Simulation summary

aluminum- and gadolinium-doped Pca2_1 Hf0.5Zr0.5O2 with the two dopants on 3.12% and 3.12% of the cation sites respectively and 1.56% of the O sites vacant for charge compensation, zero pressure, single Hf15Zr15AlGdO63 SQS realization, uniform (no nucleation or domain walls) switching via Pbcm with through-plane O displacement past the cations by HSE06 on r²SCAN+rVV10 geometries (remark: 4f levels left out) → computed VBM–CBM gap (at the transition state) 5.14 eV
amorphous SiO2 with 1.4 free OH per nm², reaction Si* + 4 CH3SH(g) → Si vacancy holding 4 H + Si(SCH3)4(g) at a top Si atom (originally bonded to 4 O), 1.45 nm² cell by ωB97M-V//r²SCAN+rVV10 (remark: r2SCAN+rVV10 missed its lab check on which materials etch; a state may be metastable; another Si also takes a fifth neighbour, which the equation doesn't show; one patch of a glass that a learned potential made; the site is in a strained three-membered ring; the surface is metastable, as it has a lower form) → net reaction energy per atom removed -0.63 eV
polar o-HfO2 co-doped on the cation sublattice with Ca (6.25%) and Ta (12.5%), zero pressure, single Hf26Ta4Ca2O64 SQS realization, uniform (no nucleation or domain walls) switching via Pbcm with through-plane O displacement past the cations by DFT-r2SCAN (remark: not checked against measurements) → switching barrier E_b 169.7 meV per formula unit, ΔE(reversed − initial), same dopant site occupancy 2.8 meV per formula unit, half of the polarisation reversal 2P_s along the c-axis 70.4 μC/cm²
bare NiAl(110), ordered monolayer of the carboxylic acid C8H8O2 (R-COOH → RCOO* + ½ H2, R = benzyl), 4.33 molecules per nm², 2 per cell by optB88-vdW on rev-vdW-DF2 geometries (remark: this kind of calculation missed its lab check; such changes were mostly too negative; noisy by about 0.05 eV) → work function shift ΔΦ on coating -1.60 eV